Simulation summary

1. cubic ordered Ga₀.₇₅In₀.₂₅N [P4̄3m]: GFN1-xTB (tight binding) empirically estimated Vickers hardness 6.829 GPa, aggregate compressional wave velocity VP 5.184 km/s, shear sound speed (polycrystalline) 2.814 km/s, θD from elastic constants 389.6 K